First-principles data

| Compound | Space group | Case | Functional | Remark | Result |
|---|---|---|---|---|---|
| (111)-oriented polar orthorhombic HfO₂ (space group Pca2_1) between short-circuited (0001)-oriented ruthenium electrodes | - | 6 cation planes thick, hcp Ru strained to fit the film, abrupt single-domain model, polarization counted from cubic fluorite, with 1/2 H added for each outermost cation at its top interface, polarized away from the top interface | RPBE on r2SCAN+rVV10 geometries | not checked against measurements | normal component of the electric field within the film (negative if directed against the polarisation) 0.4 MV/cm |
| *HCN → *CH + *N on Ir(111) predosed with nitrogen to 3.9 atoms nm⁻² | - | 1.03 nm² cell | rev-vdW-DF2 | the barrier may be too high, as the path starts above the reactants' lowest state; the layer rearranges into a higher form than its reference, and a lower one may exist | transition-state C–N bond length for the bond being broken 1.75 Å; magnitude of the TS imaginary frequency with the slab atoms held fixed 471 1/cm; total net Bader charge of the adsorbed species in the TS geometry -0.77 e; zero-point energy correction to the forward activation energy -0.05 eV |
| non-crystalline In–Ga–Zn oxide with [In]:[Ga]:[Zn] = 2:1:2 | - | O atom (bonded to 3 In and 1 Zn; 3.86 Å from the defect) at interstitial H (charge -1; as H on metal; nearest metals Zn at 1.6 Å, Ga at 2.9 Å, In at 3.0 Å, Zn at 3.0 Å and In at 3.5 Å) | LAK on r2SCAN geometries | such values missed their lab check; a learned potential made the glass; usually not the lowest form at this charge | nuclear quadrupole coupling constant C_Q of ¹⁷O 2.27 MHz |
| amorphous In-Zn oxide (In:Zn = 1:2) | - | O atom (neighbours Zn at 1.94 Å (which has 4 O), Zn at 1.97 Å (4 O), Zn at 2.07 Å (4 O), In at 2.14 Å (6 O)), defect-free, quenched sample 2, 1 eV broadening, energy scale calibrated to ZnO's measured peak | r2SCAN with a full core hole | not checked against measurements; a learned potential made the glass | peak absorption cross section at the oxygen K edge (1st peak out of 4) 1.25 Mb; cross section at the 2nd of 4 maxima in the O K-edge NEXAFS 1.08 Mb; O K-edge XAS peak height (absolute cross section, 3rd of 4 peaks) 0.90 Mb; oxygen K-edge X-ray absorption cross section at peak 4 of 4 0.45 Mb |
| Ag solutes at the coherent Σ3 (112) twin, tilt axis [11̄0], in bcc W | - | substituting for W, 2.71 solute atoms per nm² | r2SCAN + Landauer transport | this method missed its lab check on pure metals' clean boundaries; may not be converged | solute contribution to the specific grain boundary resistance 0.33 fΩ m²; areal resistance 1.33 fΩ m²; R̄ 52.6 %; area-normalised Landauer conductance, G/A 0.3968 ×10¹⁵ S/m² |
| bare Pd(111) following chlorine adsorption, 3.8 × 10¹⁴ cm⁻² Cl added | - | removal of one surface atom as PdCl2(g), 0.79 nm² cell | RPBE//r2SCAN+rVV10 | not checked against measurements; an upper bound; its electronic state is in doubt; r2SCAN+rVV10's magnetism here may be an artefact | minimum removal energy over the sites sampled, any ligands coming from the surface 3.46 eV |
| Si dangling bond (backed by two O and one Si) with added Cl near the interface of SiO2 on Si(001) (model 2) | - | 0.9 Å into the amorphous SiO2 from interface 1 | r²SCAN | one site in one model; the defect moves or rebonds away from this site; the site was built around H, so may be tight; a lower structure may be missing; not checked against measurements | ΔE_rxn for passivation (ref. molecular Cl₂, E_F at Si midgap, neg. = exothermic) -1.99 eV; ΔE_rxn for passivation (HCl in, 1/2 H₂ out, E_F at Si midgap, neg. = exothermic) -1.03 eV |
| wurtzite GaN | P63mc | Be on Ga's site next to a vacancy of Ga, charge -2, spin 1, about C1 symmetry, nucleus: N with 3 Ga at 1.92 to 1.93 Å, 3.63 Å from the atom with the most spin | DD-PBE0 on HSE06 geometries | - | a_iso(¹⁴N) 16.8 MHz; nitrogen-14 anisotropic hyperfine parameter (A∥ − a)/2 18.6 MHz; ¹⁴N quadrupole coupling constant e²qQ/h 3.85 MHz; spin density integrated over the atom's Voronoi cell 0.809 electrons |